crystal & case & functional & remark & result \\
\hline
bilayer model 2 of a-SiO$_{2}$ on top of a-InGaZnO$_{4}$ & O vacancy with added 2 F (charge 0; 5.3 Å into the amorphous SiO2 from the interface; nearest its centre are O at 1.4 Å, Si at 1.9 Å and O at 2.0 Å) in a stack & PBEsol on HSE06 geometries & atoms' shifts narrowly missed their lab check; one small model of the interface & initial-state Si 2p binding-energy shift caused by the defect (one atom 6.6 Å from the defect's centre) -0.16 eV \\
Si$_{4}$O$_{5}$N$_{2}$/Si(001) stack & Si dangling bond (backed by three Si, a model of the Pb1 centre) with added O (charge -1; 0.2 Å into the Si from the interface; nearest its centre are O at 0.8 Å, Si at 0.8 Å and Si at 2.4 Å) in a stack & PBEsol on HSE06 geometries & atoms' shifts narrowly missed their lab check; one small model of the interface & initial-state Si 2p binding-energy shift caused by the defect (one atom 0.8 Å from the defect's centre) -0.03 eV; initial-state Si 2p binding-energy shift caused by the defect (one atom 2.4 Å from the defect's centre) -0.37 eV; initial-state O 1s binding-energy shift caused by the defect (one atom 2.5 Å from the defect's centre) -0.88 eV; initial-state Si 2p binding-energy shift caused by the defect (one atom 2.7 Å from the defect's centre) -0.32 eV; initial-state Si 2p binding-energy shift caused by the defect (mean over 2 atoms 2.8 Å from the defect's centre) -0.40 eV; initial-state N 1s binding-energy shift caused by the defect (one atom 3.0 Å from the defect's centre) -0.93 eV \\
SiO$_{2}$/Si(111) stack & Si dangling bond (backed by two O and one Si) (charge +1; 1.2 Å into the amorphous SiO2 from the interface; nearest its centre are Si at 0.0 Å, O at 1.6 Å and O at 1.6 Å) in a stack & PBEsol on HSE06 geometries & atoms' shifts narrowly missed their lab check; one small model of the interface & initial-state Si 2p binding-energy shift caused by the defect (one atom 3.5 Å from the defect's centre) 0.53 eV; initial-state O 1s binding-energy shift caused by the defect (one atom 3.6 Å from the defect's centre, the lower in value of 2 sorts there) 0.35 eV; initial-state O 1s binding-energy shift caused by the defect (one atom 3.6 Å from the defect's centre, the higher in value of 2 sorts there) 0.56 eV; initial-state O 1s binding-energy shift caused by the defect (one atom 3.7 Å from the defect's centre) 0.57 eV; initial-state Si 2p binding-energy shift caused by the defect (one atom 3.7 Å from the defect's centre) 0.51 eV; initial-state Si 2p binding-energy shift caused by the defect (one atom 3.9 Å from the defect's centre) 0.54 eV \\
nitrided SiO$_{2}$ on the 4H-SiC{0001} faces & O vacancy (charge 0; 5.4 Å into the amorphous SiO2 from the interface at the C face (000-1) of 4H-SiC; nearest its centre are Si at 1.4 Å, Si at 1.4 Å and O at 2.2 Å) in a stack & PBEsol on HSE06 geometries & atoms' shifts narrowly missed their lab check; one small model of the interface & initial-state Si 2p binding-energy shift caused by the defect (one atom 3.5 Å from the defect's centre) 0.01 eV; initial-state Si 2p binding-energy shift caused by the defect (one atom 3.7 Å from the defect's centre) 0.08 eV; initial-state O 1s binding-energy shift caused by the defect (one atom 3.8 Å from the defect's centre) 0.02 eV; initial-state O 1s binding-energy shift caused by the defect (one atom 3.9 Å from the defect's centre) -0.04 eV; initial-state Si 2p binding-energy shift caused by the defect (one atom 4.0 Å from the defect's centre) 0.06 eV; initial-state O 1s binding-energy shift caused by the defect (one atom 4.1 Å from the defect's centre) -0.07 eV \\